Task: estimate the HSE06 result for an interstitial Pd atom (Pd_i) in orthorhombic Sb2Se3 (remark: a lower state may be missing; less sure for a partly filled d or f shell; this method missed its lab check).
Answer: (2+/0) thermodynamic transition level above the valence band edge 0.64 eV, (2+/0) thermodynamic transition level below the conduction band edge 0.80 eV, (0/2-) thermodynamic transition level above the valence band edge 1.04 eV and (0/2-) thermodynamic transition level below the conduction band edge 0.40 eV

Task: estimate the B3LYP-D4/C-PCM with 12 explicit outer waters result for aqueous [Ti(C7H4O3)(OH)4]²⁻ (octahedral, singlet, ligand bound by 1 carboxyl O and 1 phenolic O; ligand, in any protonation state: salicylate).
Answer: average titanium–phenolic O bond length 1.943 angstrom, average Ti–O(carboxyl) bond length 2.061 angstrom, average Ti–OH bond length 1.947 angstrom, nHB donated to outer-shell waters 2 and number of solute–outer water hydrogen bonds with the solute as acceptor 8

Q: What does r2SCAN on HSE06 geometries give for a C-for-N substitution next to a Ga-for-Al substitution (CN–GaAl) in wurtzite AlN (P63mc) (charge +1, spin 1, about C1 symmetry, nucleus: C with 3 Al at 1.98 to 2.15 Å and 1 Ga at 2.00 Å, part of the defect and with the most spin)?
A: The N↑ − N↓ in the atom's Voronoi cell is 1.162 electrons.

Task: estimate the HSE06 on r2SCAN geometries result for an O atom (bonded to 2 Ga at 1.82 to 1.83 Å) in amorphous Ga-Zn oxide (Ga:Zn = 1:1) (defect-free, quenched sample 8) (remark: such values missed their lab check; a learned potential made the glass; the sign means little, as η is near 1).
Answer: ¹⁷O NMR quadrupolar coupling parameter C_Q -5.06 MHz

Q: What does r2SCAN on r2SCAN+rVV10 geometries give for a C atom (bonded to 3 H and Al; one of 2 alike) of intact adsorbed AlMe2(OiPr) on fluorinated monoclinic HfO2(-111) with a surface F density of 18.3 × 10¹⁴ cm⁻² (coverage 0.76 per nm²) (remark: the surface is metastable, as it has a lower form; a bond of the surface opens)?
A: The ground-state partial charge on C from Bader analysis is -0.74 e, the Bader atomic charge q(C) in the core-hole final state, hole charge counted is -1.39 e, the gain in QTAIM electron population of the adsorbate due to the core hole (exaggerates the charge transfer) is 0.08 and the spread of initial-state C 1s binding-energy shifts over like sites (maximum minus minimum) is 0.18 eV.

Q: What does PW6B95-D3(BJ)//ωB97X-D3(BJ) give for the gas-phase ligand exchange MoO2(acac)2 + SiH(CH3)3 → MoH(O)2(acac) + Si(CH3)3(OC(CH3)(CHC(CH3)(O))) (acac: acetylacetonate) (remark: not checked against measurements)?
A: The ΔHr(T = 298 K) is 63.8 kJ mol⁻¹.

Q: What does HSE06 give for a Na-for-C substitution (NaC) in 4H-SiC (4H polytype, hexagonal (h) C site, charge +2, 1 unpaired electron, Na relaxed off the site, like an interstitial beside a vacancy) (remark: from a small supercell, whose images affect the defect strongly; rough, as a distortion around the defect is nearly unstable)?
A: The on-site force constant of Na along the softest direction is 3.4 eV/Å², the intermediate principal value of the onsite force-constant tensor Φii of the sodium atom is 9.7 eV/Å² and the on-site IFC of Na (stiffest axis) is 15.6 eV/Å².

Task: estimate the LDA result for Ca,Ta-codoped polar orthorhombic ZrO2 (Pca2₁) with 6.25% Ca and 12.5% Ta on the cation sites (stress-free, one quasi-random Zr26Ta4Ca2O64 cell) (remark: not checked against measurements).
Answer: a lattice parameter 5.204 angstrom, lattice parameter b 5.007 angstrom and unit-cell parameter c 5.044 angstrom